Computed values

ordered Mg0.4Cd0.2Zn0.4Te (space group I-4m2)
functional: HSE06
ΘD (elastic): 197.5 K

LiLuSi2O6 (space group R-3)
functional: PBEsol
ΘD (elastic): 636.3 K

Ti5Te (space group Cmmm)
functional: HSE06
ΘD (elastic): 402.8 K

Au3Sn (space group Pmmn)
functional: PBEsol
ΘD (elastic): 136.5 K

Zr4NiCu (space group Cmmm)
functional: PBEsol
ΘD (elastic): 319.4 K

KAgCdS2 (space group P2/c)
functional: PET-MAD-S 1.6+D3(BJ) (machine-learned potential)
ΘD (elastic): 172.5 K

Rb2ZnSnTe4 (space group I-42m)
functional: LDA
ΘD (elastic): 158.5 K

HfCuAl2 (space group P4/mmm)
functional: PBEsol
ΘD (elastic): 419.7 K

CaIn2Te4 (space group I4/m)
functional: LDA
ΘD (elastic): 147.3 K

W2Re (space group Cmmm)
functional: PBEsol
ΘD (elastic): 371.4 K

MgHfCuZn (space group F-43m)
functional: optPBE-vdW
ΘD (elastic): 313.3 K

Sc3Pt2Al (space group Immm)
functional: PBEsol
ΘD (elastic): 270.0 K

YTlS2 (space group C2/m)
functional: PET-OMAD-S (machine-learned potential)
ΘD (elastic): 244.5 K

K2H2S (space group C2/c)
functional: PBEsol
ΘD (elastic): 268.0 K

K2NiF2Br2 (space group C2/m)
functional: PBEsol
ΘD (elastic): 220.3 K

Hf2Mo2CN2 (space group Imm2)
functional: PBEsol
ΘD (elastic): 496.4 K

ZrAgSn (space group F-43m)
functional: PBEsol
ΘD (elastic): 243.3 K

ordered In0.4Ga0.6As0.2P0.8 (space group Imm2)
functional: PET-OMat-S (machine-learned potential)
ΘD (elastic): 333.1 K

Ba2CaO3 (space group Immm)
functional: PBEsol
ΘD (elastic): 350.9 K

Ge (germanium) (space group Cmcm)
functional: PET-OMAD-S (machine-learned potential)
ΘD (elastic): 284.6 K
experimental value: Ge (phase not stated): Debye temperature = 378 K (elastic-limit (low-temperature) value, semiconducting phase)

ordered Mg0.25Cd0.75S0.25Se0.75 (space group R3m)
functional: PBEsol
ΘD (elastic): 200.9 K

Cs2CdZn2O4 (space group C2/m)
functional: MACE-MPA-0+D3(BJ) (machine-learned potential)
ΘD (elastic): 201.8 K

InGa2N2As (space group P3m1)
functional: HSE06
ΘD (elastic): 378.3 K

Ca3SnTe4 (space group Pm-3m)
functional: PET-OMAD-S (machine-learned potential)
ΘD (elastic): 233.6 K

PbPdPt2O6 (space group Cmmm)
functional: GAM
ΘD (elastic): 324.3 K

ordered In0.5Ga0.5P0.25Sb0.75 (space group Cm)
functional: PBEsol
ΘD (elastic): 242.6 K

Mg2PtZn (space group P4/mmm)
functional: HSE06
ΘD (elastic): 274.5 K

Sr2BeP2 (space group Cmc2_1)
functional: PBEsol
ΘD (elastic): 339.3 K

ordered LiBa0.5Ca0.5P (space group P-3m1)
functional: PBEsol
ΘD (elastic): 390.6 K

WMo2Pt (space group Ama2)
functional: PBEsol
ΘD (elastic): 346.3 K

YAuGa (space group P6_3/mmc)
functional: HSE06
ΘD (elastic): 287.2 K

SrCaO2 (space group I41/amd)
functional: PET-OMat-S+D3(BJ) (machine-learned potential)
ΘD (elastic): 517.6 K